First-principles data

the reaction CH2C(O)O* → CHC(O)O* + H* on Ru(10-15)
functional: harmonic transition-state theory on rev-vdW-DF2
remark: this method missed its lab check on barriers
log10 of the forward rate constant in s⁻¹ at 200 °C: 7.9
log10 of the forward rate constant in s⁻¹ at 300 °C: 8.8
log10 of the forward rate constant in s⁻¹ at 400 °C: 9.5
log10 k<sub>b</sub> (s⁻¹ per site, unit coverages) at 300 °C: 7.1

C<sub>2</sub>H<sub>2</sub>* + O* -> CHC* + OH* on Mo (110)
functional: harmonic transition-state theory on RPBE//rev-vdW-DF2
log10 of the forward rate constant in site⁻¹ s⁻¹ at 200 °C and unit coverages: -4.8
log10 of the forward rate constant in site⁻¹ s⁻¹ at 300 °C and unit coverages: -1.7
log10 of the forward rate constant in site⁻¹ s⁻¹ at 400 °C and unit coverages: 0.5
log10 k<sub>b</sub> (s⁻¹ per site, unit coverages) at 300 °C: 8.0